Relaxed structures from a DFT study of an adlayer of hfac on Ir(100)

They can include metastable forms and reference structures, such as a clean host or a free molecule. Learned potentials proposed many of the starting structures, and made any amorphous part.

A slab (C25F30H5Ir125O10), relaxed in rev-vdW-DF2 with the first 75 atoms held:
195
Lattice="13.643 0 0 0 13.643 0 0 0 27.5" pbc="T T F"
Ir 0 0 6
Ir 2.729 0 6
Ir 5.457 0 6
Ir 8.186 0 6
Ir 10.914 0 6
Ir 0 2.729 6
Ir 2.729 2.729 6
Ir 5.457 2.729 6
Ir 8.186 2.729 6
Ir 10.914 2.729 6
Ir 0 5.457 6
Ir 2.729 5.457 6
Ir 5.457 5.457 6
Ir 8.186 5.457 6
Ir 10.914 5.457 6
Ir 0 8.186 6
Ir 2.729 8.186 6
Ir 5.457 8.186 6
Ir 8.186 8.186 6
Ir 10.914 8.186 6
Ir 0 10.914 6
Ir 2.729 10.914 6
Ir 5.457 10.914 6
Ir 8.186 10.914 6
Ir 10.914 10.914 6
Ir 1.364 1.364 7.929
Ir 4.093 1.364 7.929
Ir 6.822 1.364 7.929
Ir 9.55 1.364 7.929
Ir 12.279 1.364 7.929
Ir 1.364 4.093 7.929
Ir 4.093 4.093 7.929
Ir 6.822 4.093 7.929
Ir 9.55 4.093 7.929
Ir 12.279 4.093 7.929
Ir 1.364 6.822 7.929
Ir 4.093 6.822 7.929
Ir 6.822 6.822 7.929
Ir 9.55 6.822 7.929
Ir 12.279 6.822 7.929
Ir 1.364 9.55 7.929
Ir 4.093 9.55 7.929
Ir 6.822 9.55 7.929
Ir 9.55 9.55 7.929
Ir 12.279 9.55 7.929
Ir 1.364 12.279 7.929
Ir 4.093 12.279 7.929
Ir 6.822 12.279 7.929
Ir 9.55 12.279 7.929
Ir 12.279 12.279 7.929
Ir 0 0 9.859
Ir 2.729 0 9.859
Ir 5.457 0 9.859
Ir 8.186 0 9.859
Ir 10.914 0 9.859
Ir 0 2.729 9.859
Ir 2.729 2.729 9.859
Ir 5.457 2.729 9.859
Ir 8.186 2.729 9.859
Ir 10.914 2.729 9.859
Ir 0 5.457 9.859
Ir 2.729 5.457 9.859
Ir 5.457 5.457 9.859
Ir 8.186 5.457 9.859
Ir 10.914 5.457 9.859
Ir 0 8.186 9.859
Ir 2.729 8.186 9.859
Ir 5.457 8.186 9.859
Ir 8.186 8.186 9.859
Ir 10.914 8.186 9.859
Ir 0 10.914 9.859
Ir 2.729 10.914 9.859
Ir 5.457 10.914 9.859
Ir 8.186 10.914 9.859
Ir 10.914 10.914 9.859
Ir 4.124 1.337 11.802
Ir 1.339 1.365 11.804
Ir 6.849 1.387 11.808
Ir 9.528 1.375 11.843
Ir 12.272 1.352 11.792
Ir 1.363 4.066 11.837
Ir 4.082 4.113 11.786
Ir 6.812 4.083 11.811
Ir 9.557 4.089 11.805
Ir 12.289 4.104 11.823
Ir 1.378 6.801 11.79
Ir 6.843 6.823 11.813
Ir 9.548 6.823 11.802
Ir 12.271 6.813 11.793
Ir 4.093 6.859 11.839
Ir 4.071 9.54 11.828
Ir 6.83 9.529 11.819
Ir 9.533 9.545 11.805
Ir 1.387 9.567 11.812
Ir 12.273 9.556 11.78
Ir 1.338 12.28 11.799
Ir 4.096 12.271 11.796
Ir 6.811 12.298 11.8
Ir 9.549 12.286 11.808
Ir 12.265 12.278 11.802
Ir 2.692 2.695 13.642
Ir 5.489 2.728 13.638
Ir 5.447 5.462 13.591
Ir 10.928 5.472 13.629
Ir 10.938 8.204 13.59
Ir 13.634 8.175 13.644
Ir 5.44 10.912 13.623
Ir 10.912 10.896 13.615
Ir 13.61 10.881 13.599
Ir 2.696 13.64 13.592
Ir 10.914 0.023 13.681
Ir 0.009 2.714 13.669
Ir 8.193 2.731 13.695
Ir 10.945 2.737 13.709
Ir 2.764 5.424 13.673
Ir 0.006 5.501 13.691
Ir 2.714 8.186 13.696
Ir 5.457 8.184 13.698
Ir 8.227 8.2 13.705
Ir 2.714 10.94 13.702
Ir 8.152 10.935 13.68
Ir 0.003 13.588 13.678
Ir 8.233 13.64 13.66
Ir 8.113 5.479 13.783
Ir 5.358 0.007 13.894
O 4.098 2.29 15.178
O 7.014 13.08 15.251
C 4.321 0.922 15.54
C 7.267 11.686 15.48
C 11.766 2.188 15.612
O 13.134 2.356 15.554
O 8.059 3.323 15.628
C 0.737 7.696 15.569
O 2.084 7.974 15.58
C 2.945 0.219 15.66
C 11.273 0.697 15.681
C 7.859 4.646 15.702
O 2.584 5.218 15.736
C 9.065 5.573 15.708
C 0.38 6.175 15.707
O 5.671 8.557 15.741
C 5.91 10.981 15.672
O 8.549 7.93 15.786
O 2.782 11.425 15.78
O 13.41 13.277 15.808
H 9.968 5.013 15.98
H 2.238 0.93 16.127
H 10.317 0.681 16.216
H 5.273 11.671 16.245
C 1.476 5.414 16.293
H 13.096 6.073 16.281
C 9.012 6.898 16.32
C 5.787 9.655 16.318
C 2.781 12.548 16.33
C 12.285 13.512 16.316
F 5.569 4.352 16.39
F 9.485 11.98 16.378
F 0.297 9.83 16.548
C 6.741 4.931 16.727
F 12.375 8.321 16.742
C 0.073 8.511 16.694
C 8.218 11.613 16.695
F 6.293 1.601 16.752
F 11.704 4.227 16.844
C 5.087 1.036 16.882
C 11.37 2.912 16.912
F 6.506 6.25 16.88
F 10.066 2.829 17.223
F 8.276 10.346 17.161
F 5.251 13.456 17.451
F 1.499 3.467 17.646
C 1.414 4.814 17.72
F 7.823 12.414 17.703
F 4.374 1.783 17.757
C 9.572 7.091 17.758
F 12.102 11.627 17.757
C 12.068 12.975 17.759
F 7.11 4.426 17.923
F 10.698 6.365 17.925
F 0.576 8.143 17.901
C 5.573 9.527 17.853
C 2.436 12.476 17.851
F 12.065 2.39 17.956
F 9.851 8.373 18.008
F 1.349 11.716 18.036
F 4.286 9.179 18.073
F 10.884 13.367 18.264
F 2.209 0.058 18.356
F 0.276 5.136 18.355
F 2.454 5.266 18.445
F 6.365 8.57 18.364
F 5.823 10.677 18.496
F 3.446 11.91 18.539
F 13.034 13.435 18.573
F 8.668 6.663 18.663

A slab (C30F36H6Ir125O12), relaxed in rev-vdW-DF2 with the first 75 atoms held:
209
Lattice="13.643 0 0 0 13.643 0 0 0 27.5" pbc="T T F"
Ir 0 0 6
Ir 2.729 0 6
Ir 5.457 0 6
Ir 8.186 0 6
Ir 10.914 0 6
Ir 0 2.729 6
Ir 2.729 2.729 6
Ir 5.457 2.729 6
Ir 8.186 2.729 6
Ir 10.914 2.729 6
Ir 0 5.457 6
Ir 2.729 5.457 6
Ir 5.457 5.457 6
Ir 8.186 5.457 6
Ir 10.914 5.457 6
Ir 0 8.186 6
Ir 2.729 8.186 6
Ir 5.457 8.186 6
Ir 8.186 8.186 6
Ir 10.914 8.186 6
Ir 0 10.914 6
Ir 2.729 10.914 6
Ir 5.457 10.914 6
Ir 8.186 10.914 6
Ir 10.914 10.914 6
Ir 1.364 1.364 7.929
Ir 4.093 1.364 7.929
Ir 6.822 1.364 7.929
Ir 9.55 1.364 7.929
Ir 12.279 1.364 7.929
Ir 1.364 4.093 7.929
Ir 4.093 4.093 7.929
Ir 6.822 4.093 7.929
Ir 9.55 4.093 7.929
Ir 12.279 4.093 7.929
Ir 1.364 6.822 7.929
Ir 4.093 6.822 7.929
Ir 6.822 6.822 7.929
Ir 9.55 6.822 7.929
Ir 12.279 6.822 7.929
Ir 1.364 9.55 7.929
Ir 4.093 9.55 7.929
Ir 6.822 9.55 7.929
Ir 9.55 9.55 7.929
Ir 12.279 9.55 7.929
Ir 1.364 12.279 7.929
Ir 4.093 12.279 7.929
Ir 6.822 12.279 7.929
Ir 9.55 12.279 7.929
Ir 12.279 12.279 7.929
Ir 0 0 9.859
Ir 2.729 0 9.859
Ir 5.457 0 9.859
Ir 8.186 0 9.859
Ir 10.914 0 9.859
Ir 0 2.729 9.859
Ir 2.729 2.729 9.859
Ir 5.457 2.729 9.859
Ir 8.186 2.729 9.859
Ir 10.914 2.729 9.859
Ir 0 5.457 9.859
Ir 2.729 5.457 9.859
Ir 5.457 5.457 9.859
Ir 8.186 5.457 9.859
Ir 10.914 5.457 9.859
Ir 0 8.186 9.859
Ir 2.729 8.186 9.859
Ir 5.457 8.186 9.859
Ir 8.186 8.186 9.859
Ir 10.914 8.186 9.859
Ir 0 10.914 9.859
Ir 2.729 10.914 9.859
Ir 5.457 10.914 9.859
Ir 8.186 10.914 9.859
Ir 10.914 10.914 9.859
Ir 1.363 1.337 11.781
Ir 4.119 1.408 11.822
Ir 6.82 1.361 11.812
Ir 9.543 1.377 11.792
Ir 12.248 1.391 11.798
Ir 1.36 4.068 11.829
Ir 4.118 4.124 11.801
Ir 6.824 4.081 11.796
Ir 9.549 4.103 11.833
Ir 12.295 4.109 11.798
Ir 4.073 6.846 11.819
Ir 6.836 6.811 11.777
Ir 9.58 6.814 11.793
Ir 1.369 9.538 11.816
Ir 12.285 9.525 11.786
Ir 4.1 9.555 11.833
Ir 6.812 9.578 11.806
Ir 9.568 9.562 11.8
Ir 9.535 12.225 11.81
Ir 1.341 12.275 11.798
Ir 4.093 12.275 11.79
Ir 6.84 12.282 11.812
Ir 12.27 12.266 11.767
Ir 1.375 6.836 11.862
Ir 12.314 6.789 11.861
Ir 5.542 0.012 13.631
Ir 13.594 2.773 13.645
Ir 5.414 5.506 13.627
Ir 8.213 8.194 13.562
Ir 10.905 10.908 13.641
Ir 2.645 13.588 13.619
Ir 10.899 13.601 13.56
Ir 13.618 13.574 13.633
Ir 2.559 2.659 13.665
Ir 8.185 2.71 13.653
Ir 5.551 2.766 13.71
Ir 0.028 5.443 13.748
Ir 2.775 5.411 13.691
Ir 10.938 5.49 13.66
Ir 2.743 8.191 13.725
Ir 5.526 8.189 13.685
Ir 10.896 8.156 13.662
Ir 13.625 8.232 13.714
Ir 0.005 10.919 13.683
Ir 2.698 10.91 13.657
Ir 8.142 10.9 13.699
Ir 8.192 13.638 13.669
Ir 5.378 10.975 13.767
Ir 10.926 2.579 13.876
Ir 8.308 5.442 13.883
O 4.131 13.303 15.088
O 13.198 1.336 15.158
O 3.952 2.446 15.185
O 10.522 4.16 15.229
O 6.696 6.003 15.205
C 6.503 7.393 15.436
C 11.837 1.546 15.531
O 11.479 10.785 15.542
C 4.474 11.964 15.509
C 11.073 0.208 15.618
C 9.168 4.425 15.577
C 7.866 8.086 15.605
C 12.828 10.529 15.598
O 8.651 0.087 15.707
C 2.86 3.103 15.657
C 8.386 3.122 15.729
C 2.834 4.629 15.7
C 13.233 8.986 15.688
C 3.175 11.198 15.719
O 6.018 3.447 15.788
O 10.994 8.233 15.773
O 8.073 10.504 15.773
O 0.542 5.427 15.875
O 2.811 8.839 16.045
H 8.542 7.387 16.096
H 11.721 13.103 16.085
H 3.75 4.961 16.209
H 2.455 11.902 16.172
C 9.757 0.097 16.282
H 9.011 2.407 16.278
C 12.116 8.318 16.324
H 0.518 8.886 16.256
C 8.045 9.373 16.299
C 7.073 3.245 16.397
C 1.642 5.167 16.392
C 3.085 9.934 16.534
F 6.417 12.973 16.495
F 2.041 1.023 16.564
F 4.433 6.948 16.563
C 5.635 7.546 16.672
F 13.513 12.603 16.672
F 9.975 6.326 16.751
F 5.47 8.883 16.82
C 5.286 12.302 16.78
C 11.966 2.225 16.912
C 2.365 2.29 16.868
F 12.478 3.463 16.869
C 9.287 5.185 16.917
C 13.314 11.274 16.856
F 0.837 10.802 17.315
F 1.291 2.873 17.436
F 8.068 5.492 17.417
F 10.759 2.28 17.52
F 5.627 11.207 17.473
F 4.558 13.097 17.601
F 12.753 1.475 17.717
F 12.458 6.451 17.713
F 3.347 2.25 17.795
F 6.173 7.085 17.816
C 12.237 7.78 17.778
C 8.456 9.373 17.808
C 9.605 13.437 17.806
C 6.806 3.012 17.919
F 9.938 4.504 17.87
C 1.802 5.529 17.904
F 9.67 9.945 17.912
F 12.418 11.132 17.86
F 6.307 1.762 18.047
F 1.878 6.87 17.997
F 8.868 12.33 17.962
C 3.101 9.983 18.158
F 8.53 8.127 18.304
F 8.948 0.79 18.43
F 5.878 3.885 18.353
F 2.946 5.014 18.402
F 13.275 8.357 18.411
F 10.792 13.259 18.405
F 11.146 7.979 18.52
F 2.074 9.269 18.641
F 7.59 10.06 18.566
F 2.983 11.255 18.58
F 7.887 3.119 18.698
F 0.788 5.101 18.66
F 4.198 9.466 18.726

A slab (C30F36H6Ir125O12), relaxed in rev-vdW-DF2 with the first 75 atoms held:
209
Lattice="13.643 0 0 0 13.643 0 0 0 27.5" pbc="T T F"
Ir 0 0 6
Ir 2.729 0 6
Ir 5.457 0 6
Ir 8.186 0 6
Ir 10.914 0 6
Ir 0 2.729 6
Ir 2.729 2.729 6
Ir 5.457 2.729 6
Ir 8.186 2.729 6
Ir 10.914 2.729 6
Ir 0 5.457 6
Ir 2.729 5.457 6
Ir 5.457 5.457 6
Ir 8.186 5.457 6
Ir 10.914 5.457 6
Ir 0 8.186 6
Ir 2.729 8.186 6
Ir 5.457 8.186 6
Ir 8.186 8.186 6
Ir 10.914 8.186 6
Ir 0 10.914 6
Ir 2.729 10.914 6
Ir 5.457 10.914 6
Ir 8.186 10.914 6
Ir 10.914 10.914 6
Ir 1.364 1.364 7.929
Ir 4.093 1.364 7.929
Ir 6.822 1.364 7.929
Ir 9.55 1.364 7.929
Ir 12.279 1.364 7.929
Ir 1.364 4.093 7.929
Ir 4.093 4.093 7.929
Ir 6.822 4.093 7.929
Ir 9.55 4.093 7.929
Ir 12.279 4.093 7.929
Ir 1.364 6.822 7.929
Ir 4.093 6.822 7.929
Ir 6.822 6.822 7.929
Ir 9.55 6.822 7.929
Ir 12.279 6.822 7.929
Ir 1.364 9.55 7.929
Ir 4.093 9.55 7.929
Ir 6.822 9.55 7.929
Ir 9.55 9.55 7.929
Ir 12.279 9.55 7.929
Ir 1.364 12.279 7.929
Ir 4.093 12.279 7.929
Ir 6.822 12.279 7.929
Ir 9.55 12.279 7.929
Ir 12.279 12.279 7.929
Ir 0 0 9.859
Ir 2.729 0 9.859
Ir 5.457 0 9.859
Ir 8.186 0 9.859
Ir 10.914 0 9.859
Ir 0 2.729 9.859
Ir 2.729 2.729 9.859
Ir 5.457 2.729 9.859
Ir 8.186 2.729 9.859
Ir 10.914 2.729 9.859
Ir 0 5.457 9.859
Ir 2.729 5.457 9.859
Ir 5.457 5.457 9.859
Ir 8.186 5.457 9.859
Ir 10.914 5.457 9.859
Ir 0 8.186 9.859
Ir 2.729 8.186 9.859
Ir 5.457 8.186 9.859
Ir 8.186 8.186 9.859
Ir 10.914 8.186 9.859
Ir 0 10.914 9.859
Ir 2.729 10.914 9.859
Ir 5.457 10.914 9.859
Ir 8.186 10.914 9.859
Ir 10.914 10.914 9.859
Ir 12.273 1.339 11.821
Ir 6.818 1.372 11.787
Ir 9.542 1.393 11.807
Ir 1.364 4.064 11.835
Ir 4.066 4.084 11.849
Ir 6.817 4.105 11.785
Ir 9.563 4.092 11.78
Ir 12.294 4.096 11.793
Ir 1.382 6.793 11.774
Ir 9.547 6.835 11.772
Ir 12.262 6.819 11.761
Ir 6.787 6.861 11.84
Ir 4.073 9.522 11.831
Ir 9.512 9.539 11.809
Ir 1.357 9.551 11.767
Ir 6.808 9.551 11.836
Ir 12.245 9.582 11.786
Ir 1.362 12.295 11.801
Ir 4.117 12.281 11.794
Ir 6.825 12.268 11.814
Ir 9.575 12.294 11.797
Ir 12.282 12.289 11.802
Ir 1.397 1.369 11.871
Ir 4.109 1.37 11.885
Ir 4.072 6.82 11.859
Ir 8.213 0.037 13.599
Ir 8.246 5.48 13.577
Ir 10.928 5.48 13.584
Ir 10.909 8.183 13.589
Ir 13.594 8.175 13.565
Ir 0.007 10.9 13.589
Ir 5.525 0 13.694
Ir 5.445 2.754 13.679
Ir 8.22 2.76 13.656
Ir 10.903 2.762 13.66
Ir 13.628 2.759 13.665
Ir 5.539 5.446 13.732
Ir 2.758 5.454 13.7
Ir 13.639 5.504 13.653
Ir 2.638 8.188 13.693
Ir 5.444 8.191 13.709
Ir 8.188 8.205 13.712
Ir 10.924 10.829 13.651
Ir 2.715 10.898 13.669
Ir 5.435 10.916 13.696
Ir 8.213 10.968 13.7
Ir 0.03 13.61 13.679
Ir 2.786 13.582 13.691
Ir 10.938 0.084 13.826
Ir 2.741 2.672 13.793
O 6.781 3.296 15.23
O 10.427 12.065 15.231
C 6.607 4.699 15.48
C 0.487 7.729 15.528
C 9.033 11.85 15.462
O 3.253 12.919 15.526
C 11.695 2.452 15.596
O 13.032 2.772 15.574
C 8.014 5.317 15.634
C 0.241 6.175 15.649
O 1.812 8.079 15.559
C 3.26 11.544 15.617
C 8.389 13.242 15.633
C 11.397 0.945 15.748
O 5.026 8.495 15.742
C 4.71 10.914 15.716
O 13.597 0.013 15.751
O 2.239 2.627 15.799
O 2.496 5.401 15.751
O 8.112 7.742 15.799
O 6.001 13.546 15.813
H 8.648 4.561 16.111
H 9.117 0.223 16.157
H 12.966 5.986 16.211
C 12.5 0.187 16.326
C 1.429 5.661 16.329
C 8.211 6.609 16.31
C 4.861 9.579 16.342
F 13.096 9.791 16.261
H 5.287 11.618 16.334
C 7.129 13.484 16.334
H 10.517 0.847 16.385
F 4.679 2.011 16.42
F 11.985 7.955 16.535
C 13.236 8.484 16.545
F 1.075 11.563 16.538
F 11.121 4.562 16.587
F 9.668 9.822 16.574
F 4.551 4.537 16.723
C 8.935 10.941 16.697
C 11.04 3.22 16.753
C 5.837 4.859 16.81
C 2.345 11.237 16.82
F 9.724 2.903 16.903
F 7.633 10.6 16.888
C 2.395 2.091 16.987
F 5.895 6.163 17.218
F 2.376 9.935 17.172
C 3.824 1.752 17.439
F 12.058 11.858 17.549
H 0.424 2.499 17.579
F 10.129 6.806 17.658
C 12.364 13.159 17.722
F 4.011 0.481 17.806
F 6.401 4.11 17.777
C 8.797 6.607 17.76
F 0.053 8.397 17.806
F 9.347 11.56 17.823
C 7.189 0.196 17.861
C 1.372 2.071 17.905
F 11.649 2.93 17.924
C 1.515 5.695 17.881
C 4.999 9.4 17.894
F 2.701 11.949 17.904
F 6.607 1.375 18.101
F 6.221 8.91 18.166
F 8.463 0.294 18.295
F 2.112 6.842 18.252
F 11.377 0.09 18.436
F 2.248 4.686 18.369
F 8.604 5.429 18.378
F 0.281 5.65 18.415
F 4.108 8.518 18.364
F 13.507 13.227 18.411
F 4.177 2.54 18.48
F 8.289 7.582 18.514
F 4.861 10.567 18.541
F 6.565 12.877 18.564
C 1.495 1.684 19.311
O 2.322 0.943 19.809
F 13.592 3.481 19.878
C 0.419 2.278 20.289
F 12.997 1.445 20.395
F 0.946 2.436 21.51

A slab (C30F36H6Ir125O12), relaxed in rev-vdW-DF2 with the first 75 atoms held:
209
Lattice="13.643 0 0 0 13.643 0 0 0 27.5" pbc="T T F"
Ir 0 0 6
Ir 2.729 0 6
Ir 5.457 0 6
Ir 8.186 0 6
Ir 10.914 0 6
Ir 0 2.729 6
Ir 2.729 2.729 6
Ir 5.457 2.729 6
Ir 8.186 2.729 6
Ir 10.914 2.729 6
Ir 0 5.457 6
Ir 2.729 5.457 6
Ir 5.457 5.457 6
Ir 8.186 5.457 6
Ir 10.914 5.457 6
Ir 0 8.186 6
Ir 2.729 8.186 6
Ir 5.457 8.186 6
Ir 8.186 8.186 6
Ir 10.914 8.186 6
Ir 0 10.914 6
Ir 2.729 10.914 6
Ir 5.457 10.914 6
Ir 8.186 10.914 6
Ir 10.914 10.914 6
Ir 1.364 1.364 7.929
Ir 4.093 1.364 7.929
Ir 6.822 1.364 7.929
Ir 9.55 1.364 7.929
Ir 12.279 1.364 7.929
Ir 1.364 4.093 7.929
Ir 4.093 4.093 7.929
Ir 6.822 4.093 7.929
Ir 9.55 4.093 7.929
Ir 12.279 4.093 7.929
Ir 1.364 6.822 7.929
Ir 4.093 6.822 7.929
Ir 6.822 6.822 7.929
Ir 9.55 6.822 7.929
Ir 12.279 6.822 7.929
Ir 1.364 9.55 7.929
Ir 4.093 9.55 7.929
Ir 6.822 9.55 7.929
Ir 9.55 9.55 7.929
Ir 12.279 9.55 7.929
Ir 1.364 12.279 7.929
Ir 4.093 12.279 7.929
Ir 6.822 12.279 7.929
Ir 9.55 12.279 7.929
Ir 12.279 12.279 7.929
Ir 0 0 9.859
Ir 2.729 0 9.859
Ir 5.457 0 9.859
Ir 8.186 0 9.859
Ir 10.914 0 9.859
Ir 0 2.729 9.859
Ir 2.729 2.729 9.859
Ir 5.457 2.729 9.859
Ir 8.186 2.729 9.859
Ir 10.914 2.729 9.859
Ir 0 5.457 9.859
Ir 2.729 5.457 9.859
Ir 5.457 5.457 9.859
Ir 8.186 5.457 9.859
Ir 10.914 5.457 9.859
Ir 0 8.186 9.859
Ir 2.729 8.186 9.859
Ir 5.457 8.186 9.859
Ir 8.186 8.186 9.859
Ir 10.914 8.186 9.859
Ir 0 10.914 9.859
Ir 2.729 10.914 9.859
Ir 5.457 10.914 9.859
Ir 8.186 10.914 9.859
Ir 10.914 10.914 9.859
Ir 1.363 1.34 11.777
Ir 4.119 1.412 11.819
Ir 6.825 1.364 11.809
Ir 9.546 1.376 11.794
Ir 12.249 1.389 11.797
Ir 1.359 4.068 11.827
Ir 4.119 4.124 11.802
Ir 6.824 4.083 11.799
Ir 9.548 4.102 11.835
Ir 12.293 4.108 11.8
Ir 4.078 6.845 11.812
Ir 6.834 6.814 11.78
Ir 9.574 6.814 11.796
Ir 1.372 9.539 11.818
Ir 12.285 9.523 11.785
Ir 4.101 9.561 11.836
Ir 6.81 9.577 11.811
Ir 9.567 9.559 11.802
Ir 9.54 12.223 11.81
Ir 1.344 12.271 11.8
Ir 4.092 12.277 11.791
Ir 6.844 12.28 11.818
Ir 12.274 12.263 11.767
Ir 1.371 6.83 11.851
Ir 12.309 6.787 11.858
Ir 5.546 0.024 13.619
Ir 13.594 2.773 13.644
Ir 5.412 5.512 13.628
Ir 8.204 8.192 13.573
Ir 10.911 10.901 13.64
Ir 2.64 13.598 13.614
Ir 10.908 13.595 13.562
Ir 13.621 13.57 13.633
Ir 2.556 2.662 13.665
Ir 8.185 2.708 13.656
Ir 5.551 2.771 13.71
Ir 0.026 5.442 13.745
Ir 2.773 5.417 13.686
Ir 10.934 5.489 13.66
Ir 2.74 8.186 13.694
Ir 5.514 8.197 13.701
Ir 10.892 8.153 13.663
Ir 13.628 8.224 13.702
Ir 0.007 10.913 13.687
Ir 2.699 10.911 13.676
Ir 8.14 10.897 13.707
Ir 8.2 13.638 13.671
Ir 5.373 10.992 13.765
Ir 10.928 2.57 13.879
Ir 8.302 5.446 13.891
O 4.132 13.371 15.083
O 13.211 1.334 15.156
O 3.949 2.461 15.183
O 10.523 4.155 15.224
O 6.672 6.009 15.213
C 11.849 1.537 15.531
C 6.462 7.402 15.467
O 11.485 10.754 15.538
C 4.473 12.037 15.49
C 11.107 0.186 15.624
C 9.169 4.418 15.578
C 7.826 8.087 15.617
C 12.831 10.489 15.6
O 8.683 0.069 15.706
C 2.857 3.116 15.657
C 8.389 3.114 15.732
C 2.834 4.641 15.697
C 13.236 8.939 15.676
C 3.171 11.296 15.735
O 6.021 3.44 15.802
O 10.992 8.217 15.773
O 8.151 10.489 15.776
O 0.546 5.446 15.874
H 8.503 7.381 16.101
H 2.45 12.027 16.146
H 11.773 13.098 16.096
H 3.754 4.968 16.201
H 0.526 8.834 16.233
O 2.839 8.972 16.231
C 9.788 0.07 16.284
H 9.015 2.397 16.277
C 12.117 8.283 16.32
C 8.047 9.369 16.312
C 7.077 3.237 16.407
C 1.649 5.194 16.39
F 6.348 13.205 16.421
F 4.365 6.95 16.531
F 2.039 1.043 16.581
C 3.095 10.094 16.635
F 9.963 6.328 16.744
C 5.592 7.48 16.722
C 5.368 12.327 16.708
F 13.629 12.512 16.7
C 11.977 2.213 16.913
C 2.37 2.311 16.876
F 12.484 3.453 16.87
C 9.295 5.176 16.916
C 13.316 11.202 16.88
F 5.462 8.782 17.053
F 5.946 11.215 17.169
F 8.079 5.465 17.427
F 0.765 10.62 17.393
F 10.771 2.262 17.523
F 1.306 2.899 17.454
F 12.769 1.463 17.713
F 12.444 6.418 17.713
F 4.645 12.88 17.71
F 3.364 2.27 17.792
F 6.1 6.854 17.8
C 12.237 7.749 17.777
C 8.433 9.347 17.831
F 12.367 11.142 17.842
C 9.622 13.414 17.806
C 6.82 3.011 17.934
F 9.967 4.501 17.859
C 1.82 5.58 17.896
F 1.882 6.921 17.976
F 9.656 9.892 17.959
F 8.897 12.298 17.958
F 6.306 1.77 18.076
C 3.135 10.273 18.247
F 8.47 8.087 18.302
F 8.94 0.762 18.412
F 5.91 3.898 18.373
F 2.972 5.078 18.39
F 13.281 8.318 18.407
F 10.8 13.259 18.426
F 11.149 7.959 18.52
F 7.579 10.035 18.599
F 2.681 11.485 18.62
F 7.913 3.107 18.699
F 0.816 5.146 18.665
F 2.36 9.329 18.805
F 4.359 10.131 18.777
